Calculated properties

At the DFT-r2SCAN level, a neutral N vacancy (site 4 of 6) in Hf5ZrN6 (space group Cm) (36-atom cell, from the pure elements) (remark: doubtful) shows a formation energy of 3.70 eV.

According to DFT-HSE06, neutral hydrogen at an interstitial site in Pd5Sn (space group R32, rhombohedral) (Sn-rich environment, 24 atoms per supercell) (remark: doubtful: it includes the strain energy of another functional's geometry) has a formation energy of -0.18 eV.

According to MACE-MPA-0 (machine-learned potential), a neutral tellurium vacancy in CsTe2O6 (space group Fd-3m, cubic) (36-atom simulation cell, with respect to the elemental phases) has a formation energy of 7.94 eV.

At the rev-vdW-DF2 level, a neutral C interstitial in W4C3 (space group R-3m) (28-atom cell, C-rich) (remark: doubtful: it includes the strain energy of another functional's geometry) shows a formation energy of 0.05 eV.

At the MACE-MPA-0 (machine-learned potential) level, a neutral arsenic-on-antimony antisite in InAl3As3Sb (space group R3m, rhombohedral) (32-atom simulation cell, with respect to the elemental phases) shows a formation energy of -0.70 eV.

According to SCAN+rVV10, a neutral nickel vacancy (site 1 of 2) in LiNi2IO6 (space group R3, rhombohedral) (40-atom simulation cell, with respect to the elemental phases) (remark: doubtful: it includes the strain energy of another functional's geometry) has a formation energy of 4.70 eV.

At the DFT-r2SCAN level, a neutral zirconium-on-gallium antisite in ZrCuGa (space group F-43m, cubic) (48-atom simulation cell, with respect to the elemental phases) shows a formation energy of 4.09 eV.

According to DFT-PBEsol, a neutral lead vacancy in Sc2Pd2Pb (space group P4/mbm, tetragonal) (30-atom simulation cell, with respect to the elemental phases) has a formation energy of 2.26 eV.

According to SevenNet-l3i5 (machine-learned potential), a neutral chlorine vacancy in Rb2GeClBr3 (space group Immm, orthorhombic) (35-atom simulation cell, with respect to the elemental phases) has a formation energy of 1.88 eV.

According to DFT-r2SCAN, a neutral platinum vacancy (next to 2 Ni and 7 Y) in Y3Pt2Ni (space group P21/m, monoclinic) (24-atom simulation cell, with respect to the elemental phases) has a formation energy of 3.14 eV.

At the DFT-r2SCAN level, neutral nitrogen at an interstitial site in IrRh2Al8 (space group P1, triclinic) (33-atom simulation cell, with respect to the elemental phases) shows a formation energy of -0.05 eV.

According to DFT-PBEsol, a neutral germanium-on-cobalt antisite (6-fold site) in Ti4Co7Ge3Si3 (space group R3m, rhombohedral) (34-atom simulation cell, with respect to the elemental phases) has a formation energy of 4.34 eV.